Computed values

Crystal & Symmetry & Method & Remark & Enthalpy of mixing ΔH$_{mix}$ from the F$\bar{4}$3m end members ScRhNiIn and YRhNiIn [meV per atom] \\
\hline
In$_{3}$Ni$_{3}$Rh$_{3}$Sc$_{2}$Y & Imm2, orthorhombic & SevenNet-l3i5 (machine-learned potential) & doubtful & -4.673 \\